reduced-density amorphous InGaZnO$_{4}$ (ρ = 5.53 g cm⁻³), O atom (neighbours Ga at 1.85 Å (which has 4 O), Zn at 2.04 Å (5 O), In at 2.10 Å (6 O); 3.09 Å from the defect) at an O vacancy holding one H (charge -1; as H on metal; the missing O was bonded to 2 In, 1 Ga and 1 Zn; nearest metals Zn at 1.6 Å, In at 2.0 Å, In at 2.7 Å, Ga at 3.3 Å and Zn at 3.4 Å) by LAK ΔSCF on r2SCAN geometries (remark: not checked against measurements; a learned potential made the glass; metals trap two of the electrons, and in HSE06 such forms are almost never as stable as charge +1; includes a lasting rearrangement of the glass; without the cell's charged background, about 0.2 eV higher per unit of positive charge) → O 1s binding energy relative to the average for oxygen in the defect-free film -1.05 eV